First-principles data

Formula & Space group & Method & Remark & net magnetic moment μ [μB/atom] \\
\hline
AlNb₂Ti & Fm3̄m & DFT (r2SCAN) & - & 0.43 \\
Mn₂YLaAs₂Te₂ & Pmm2 & r2SCAN+rVV10 & - & 0.00 \\
ScZn₃AgSe₅ & Pmn2₁ & r2SCAN+rVV10 & - & 0.00 \\
Li2Nb3O3 & Cm & DFT (r2SCAN) & - & 0.00 \\
GeB₂Se₅ & C2 & r2SCAN+rVV10 & - & 0.00 \\
BaMnFe4O8 & P31c & r2SCAN+U & - & 0.00 \\
NbSnCoO₆ & P3̄1c & r2SCAN+U+rVV10 & - & 0.00 \\
Ni₂KO₄ & P2₁/m & r2SCANh & - & 0.14 \\
HfPdBi₂O₆ & Pc & r2SCAN+rVV10 & - & 0.00 \\
Ga2SnTe & I-42d & r2SCAN+rVV10 & - & 0.00 \\
AlCo₆Si & P4/mmm & DFT (r2SCAN) & - & 1.13 \\
AuCuGeSe₃ & P1̄ & r2SCAN+rVV10 & - & 0.00 \\
TaHfN₃ & Cmcm & DFT (r2SCAN) & - & 0.00 \\
Th₂Se₃ & P4̄m2 & DFT (r2SCAN) & - & 0.00 \\
TiIrAs & Pnma & r2SCAN+rVV10 & - & 0.00 \\
ScAg₃GeO₅ & P2/c & DFT (r2SCAN) & - & 0.00 \\
HfZn₂GeO₆ & R3 & r2SCAN+rVV10 & - & 0.00 \\
ZnRb₅GeBr₃ & C2/c & DFT (r2SCAN) & - & 0.00 \\
BiGa3O6 & Pbcm & DFT (r2SCAN) & - & 0.00 \\
AuCu₂Se₂ & P2₁/c & r2SCAN+rVV10 & - & 0.00 \\
NbB₆ & R3̄m & DFT (r2SCAN) & - & 0.00 \\
TiLa₂O₅ & P2₁/c & r2SCAN+U & - & 0.00 \\
Mg₂Cu₂O₃ & Pm & DFT (r2SCAN) & - & 0.01 \\
Ti₂PtTe₄ & Cm & r2SCAN+rVV10 & - & 0.00 \\
VCu3P2 & P21/m & r2SCAN+rVV10 & - & 0.35 \\
YCrMoN4 & Pnma & DFT (r2SCAN) & - & 0.00 \\
Nb₂Gd₂O₇ & Fd3̄m & r2SCANh & the magnetic order is undecided & 0.00 \\
SrC2 & P2/c & DFT (r2SCAN) & - & 0.00 \\
SnAg₃K₄F₁₄ & R3̄m & DFT (r2SCAN) & - & 0.00 \\
Sc2V3Sb4 & P21/m & r2SCAN+rVV10 & - & 0.00 \\
PdReP₂ & Pmn2₁ & r2SCAN+rVV10 & - & 0.00 \\
PdCu₃SbSe₅ & P1 & r2SCAN+rVV10 & - & 0.00 \\